{"formula": "Nowotny–Juza CdLiP", "xc": "optB86b-vdW", "heat of formation [eV/atom]": -0.48}
{"formula": "monoclinic violet tungsten oxide", "xc": "rVV10", "heat of formation [eV/atom]": -2.32, "experiment": "formation enthalpy -13800 kJ/mol (monoclinic)"}
{"formula": "α-cadmium phosphide", "xc": "r2SCAN", "heat of formation [eV/atom]": -0.15, "experiment": "formation enthalpy -113 kJ/mol, or -0.23425 eV/atom (298 K)"}
{"formula": "CeTl₂P₂S₇", "sg": "P2₁/c", "xc": "BLYP", "remark": "it relaxed far from the starting structure", "heat of formation [eV/atom]": -0.79}